{"compound": "amorphous SiO2 with 4.1×10¹⁴ OH/cm²", "system": "(ethylcyclopentadienyl)(pyrrolyl)ruthenium adsorbed on a full inhibitor layer of bis(dimethylamino)dimethylsilane (bound by SiMe2(NMe2)2 + H* → SiC4H12N* + C2H7N; 2.1 per nm²), in-plane cell area 1.45 nm²", "method": "rev-vdW-DF2//r2SCAN+rVV10", "remark": "not checked against measurements; one patch of a glass that a learned potential made; the slab has a lower form", "adsorption energy of the intact molecule, negative when bound [eV]": -0.62}